Computed values

- densified amorphous SiO2, one H2O molecule: r2SCAN+rVV10 (remark: not checked against measurements; the glass is a bond-switching model; in some cells a lower path may be missing) median permeation activation energy E_P (5 cells, maximum along the most favorable pathway through the glass, measured from the free gas) 0.66 eV, ZPE-corrected permeation barrier (highest point on the lowest-barrier path through the glass, relative to the free gas, median of 5 cells) 0.76 eV, median migration energy E_m of 5 model cells (deepest site to the peak of the lowest-barrier path across the glass) 1.15 eV, E_top − E_site for diffusion, ZPE included (highest point of the easiest path through the glass above the lowest-energy site, 5-cell median) 1.18 eV